[PBEsol] orthorhombic BaNi2Cu3 intermetallic in Cmcm, orthorhombic, neutral interstitial oxygen atom, 24-atom cell, from the pure elements: formation enthalpy = -2.61 eV
[HSE06] tetragonal HfCrPt6 intermetallic in P4/mmm, tetragonal, neutral chromium-site vacancy, 32-atom cell, from the pure elements (remark: doubtful: it includes the strain energy of another functional's geometry): formation enthalpy = 2.31 eV
[MACE-MPA-0 (machine-learned potential)] tetragonal magnesium nickel silicide (MgNiSi) in P4/nmm, tetragonal, neutral interstitial magnesium, 48-atom cell, from the pure elements (remark: doubtful: a label or description may not fit the structure that was computed): formation enthalpy = 0.97 eV
[r2SCAN] triclinic SrGe2O5 in P-1, triclinic, neutral strontium-site vacancy, 48-atom cell, from the pure elements: formation enthalpy = 10.59 eV
[r2SCAN] rhombohedral lutetium aluminum oxide (Lu3AlO6) in R-3, rhombohedral, neutral interstitial lutetium, 40-atom cell, from the pure elements (remark: doubtful): formation enthalpy = 5.32 eV
[PBEsol] tetragonal CaLa2In9 intermetallic in P4/mmm, tetragonal, neutral indium-site vacancy (site 3 of 4), 24-atom cell, from the pure elements: formation enthalpy = 1.31 eV
[r2SCAN+rVV10] trigonal zirconium molybdenum sulfide (ZrMoS4) in P-3m1, trigonal, neutral sulfur-site vacancy (site 3 of 4), 48-atom cell, from the pure elements: formation enthalpy = 3.80 eV
[SCAN+rVV10] orthorhombic copper cobalt nickel oxide (CuCoNiO4) in Imma, orthorhombic, neutral copper-site vacancy, 28-atom cell, from the pure elements (remark: doubtful: it includes the strain energy of another functional's geometry): formation enthalpy = 1.93 eV
[TM] Pd7Cu in Fm-3m, neutral Cu vacancy, 32-atom cell, Pd-rich (remark: doubtful: it includes the strain energy of another functional's geometry): formation enthalpy = 1.53 eV
[LDA] orthorhombic Ti5TaAl6 intermetallic in Cmmm, orthorhombic, neutral titanium-site vacancy (next to 8 Al, 1 Ta and 3 Ti), 36-atom cell, from the pure elements (remark: doubtful: it includes the strain energy of another functional's geometry): formation enthalpy = 2.35 eV
[PET-OMat-S (machine-learned potential)] tetragonal Pd9Au2Ag intermetallic in P4/mmm, tetragonal, neutral gold-site vacancy, 24-atom cell, from the pure elements: formation enthalpy = 1.52 eV
[BEEF-vdW] Ti8Sn in I4/mmm, neutral C interstitial, 27-atom cell, Sn-rich (remark: doubtful: it includes the strain energy of another functional's geometry): formation enthalpy = -1.68 eV
[PBEsol] monoclinic Ta2NbCN2 in Cm, monoclinic, neutral carbon-site vacancy (next to 6 Ta), 36-atom cell, from the pure elements: formation enthalpy = 2.00 eV
[SOGGA] tetragonal W2Ru5Ir intermetallic in I4/mmm, tetragonal, neutral ruthenium-on-tungsten antisite, 32-atom cell, from the pure elements (remark: doubtful: it includes the strain energy of another functional's geometry): formation enthalpy = 1.18 eV
[HSE06] tetragonal Y2Pt3AuAl4 intermetallic in P-4m2, tetragonal, neutral aluminum-site vacancy (site 1 of 3), 30-atom cell, from the pure elements (remark: doubtful: it includes the strain energy of another functional's geometry): formation enthalpy = 2.62 eV
[PBEsol] Pd3S4 in Fd-3m, neutral Pd interstitial, 56-atom cell, S-rich (remark: doubtful): formation enthalpy = 1.54 eV
[SCAN] trigonal B6P2AsSb3 in P3m1, trigonal, neutral boron-on-antimony antisite (site 2 of 3), 48-atom cell, from the pure elements (remark: doubtful: it includes the strain energy of another functional's geometry): formation enthalpy = 1.30 eV
[PET-MAD-S 1.6 (machine-learned potential)] orthorhombic lanthanum iridium telluride (La7Ir2Te2) in Imm2, orthorhombic, neutral tellurium-on-iridium antisite, 33-atom cell, from the pure elements: formation enthalpy = -1.08 eV
[SevenNet-0 (machine-learned potential)] KRuTeO6 in P312, neutral K interstitial, 27-atom cell, from the pure elements (remark: not the ground state): formation enthalpy = -2.72 eV
[PBEsol] trigonal cesium scandium cobalt bromide (Cs2ScCoBr6) in P-3m1, trigonal, neutral cesium-site vacancy, 30-atom cell, from the pure elements: formation enthalpy = 2.68 eV
[MACE-MPA-0 (machine-learned potential)] tetragonal Zr2MoRh intermetallic in P4/mmm, tetragonal, neutral rhodium-site vacancy, 32-atom cell, from the pure elements: formation enthalpy = 2.34 eV
[PBEsol] triclinic Hg5ZnSeTe5 in P1, triclinic, neutral zinc-on-mercury antisite (site 3 of 5), 36-atom cell, from the pure elements: formation enthalpy = -0.46 eV
[r2SCAN+D4] trigonal Sb3Te2S in P-3m1, trigonal, neutral interstitial boron atom, 48-atom cell, from the pure elements (remark: doubtful): formation enthalpy = 2.53 eV
[PET-OMAD-S (machine-learned potential)] CaAgAl6 in P4/mmm, neutral Al-on-Ca antisite, 32-atom cell, from the pure elements: formation enthalpy = 2.37 eV
[LDA] InGa4AsSb4 in Cm, neutral As-on-Sb antisite (site 3 of 4), 30-atom cell, from the pure elements (remark: doubtful: it includes the strain energy of another functional's geometry): formation enthalpy = -0.12 eV
[HSE06] cubic palladium silver thallium chloride (PdAgTl2Cl6) in Fm-3m, cubic, neutral thallium-on-silver antisite, 40-atom cell, from the pure elements (remark: doubtful: it includes the strain energy of another functional's geometry): formation enthalpy = -0.50 eV
[r2SCAN] hexagonal MgZr6Sn intermetallic in P-6m2, hexagonal, neutral interstitial tin, 24-atom cell, from the pure elements: formation enthalpy = 2.58 eV
[HSE06] trigonal ordered Ga0.125Al0.875P in P3m1, trigonal, neutral phosphorus-site vacancy (site 2 of 8), 48-atom cell, from the pure elements (remark: doubtful: it includes the strain energy of another functional's geometry): formation enthalpy = 4.64 eV
[r2SCAN] rhombohedral potassium sodium lanthanum chloride (KNa2LaCl6) in R3, rhombohedral, neutral lanthanum-on-sodium antisite (site 2 of 2), 30-atom cell, from the pure elements: formation enthalpy = 1.48 eV
[r2SCAN] Y3RuO6 in R-3, neutral Y-on-Ru antisite (site 1 of 2), 40-atom cell, from the pure elements (remark: doubtful: it includes the strain energy of another functional's geometry): formation enthalpy = -2.77 eV
[r2SCAN] tetragonal Mg4AgIn5 intermetallic in P4/mmm, tetragonal, neutral magnesium-on-indium antisite (site 1 of 3), 40-atom cell, from the pure elements: formation enthalpy = 0.20 eV
[HSE06] trigonal Hf3RhCo2Al3 intermetallic in P31m, trigonal, neutral aluminum-site vacancy, 27-atom cell, from the pure elements (remark: doubtful: it includes the strain energy of another functional's geometry): formation enthalpy = 2.53 eV